First-principles data

Task: estimate the PBEsol result for Ta2Nb5 (I4/mmm) (+2% biaxial strain in the (001) plane).
Answer: volume 17.8 Å³/atom

Q: What does r²SCAN give for K3TaSe3Te (#36)?
A: The volume is 34.6 Å³/atom.